Computed values

With DFT-PBEsol, we obtain for La3Te2S (P-3m1) (at 2 GPa) a DOS near E_F (about ±0.2 eV) of 0.652 states/eV per atom, an unscreened plasma energy in the basal plane of 3.772 eV, a ρ_0λ averaged over transport directions of 17.08 10⁻¹⁶ Ω m², a ρ_0λ within the basal plane of 18.27 10⁻¹⁶ Ω m² and a (ρλ)_c of 15.11 10⁻¹⁶ Ω m².
With DFT-r2SCAN, we obtain for Cs2NbF4 (I4/mmm) an enthalpy of formation of -2.50 eV per atom.
With DFT (LDA), we obtain for GaCuV2 (P4/mmm) a V/N of 12.4 Å3/atom.
With evGW0@r2SCAN, we obtain for Al2NP (Pmn21) (-1.5% biaxial strain in the (001) plane) a computed minimum direct band gap of 1.613 eV.
Calculations on distrontium germanide (Sr2Ge) (Fm-3m) (-1.5% strain along [111], no Poisson relaxation) with DFT (LDA) yield a computed band gap of 0.17 eV.
With DFT-r2SCAN, we obtain for PdPtTi4 (P4/mmm) a lowest ω_opt(Γ) (< 0 if imaginary) of 92.35 cm-1.
Calculations on Al3BAs4 (Pmm2) with DFT-r2SCAN yield a V/N of 20.4 Å3/atom.
Calculations on Cs2SeI4 (I4/mmm) with SCAN+rVV10 yield an enthalpy of formation of -1.21 eV per atom.
Calculations on Ga2Ru2YC (P4/mmm) with DFT-r2SCAN yield a DOS near E_F (about ±0.2 eV) of 0.473 states/eV per atom.
Calculations on Al2In3P5 (R3m) with DFT-PBEsol (remark: doubtful) yield a ⟨ε_∞⟩ of 9.831, a κ_l,avg (300 K) of 25.57 W/m-K, a κ_ph(300 K) perpendicular to the c axis of 30.83 W/m-K, an average lattice thermal conductivity of the isotopically pure crystal at 300 K of 25.64 W/m-K and a n_∞ (orientational average) of 3.135.
With DFT-r2SCAN, we obtain for Zn3Mg4O7 (I4/mmm) (-1.5% (001) biaxial strain) a κ_l,avg (300 K) of 13.86 W/m-K, a κ_ph(300 K) perpendicular to the c axis of 16.92 W/m-K and an average lattice thermal conductivity of the isotopically pure crystal at 300 K of 14.37 W/m-K.
With OFR2, we obtain for NbW2Mo2C5 (P3m1) an enthalpy of formation of -0.26 eV per atom.